1. RuCuAl intermetallic (F-43m, cubic), Zn<sub>Al</sub> defect, sublattice concentration 1/8: AM05 (remark: doubtful: it includes the strain energy of another functional's geometry) substitutional energy 1.0 eV
2. FeCo<sub>2</sub>Pt<sub>3</sub> intermetallic (P4/mmm, tetragonal): DFT (PBEsol) formation energy from the elements -0.1 eV per atom
3. niobium tungsten selenide (NbWSe<sub>4</sub>) (P-6m2, hexagonal), Se<sub>W</sub><sup>0</sup> defect, biaxially strained by -2.4% in the (0001) plane, supercell of 24 atoms, pure-element chemical potentials: r2SCAN+rVV10 formation energy E<sub>f</sub> 5.3 eV
4. α-Sn(110) (Fd-3m, cubic), H-terminated 6.9 Å slab: DFT (PBEsol) calculated E<sub>gap</sub> 0.8 eV [lab value: bulk Sn (α, Fd-3m): band gap 0.0 eV (0 K)]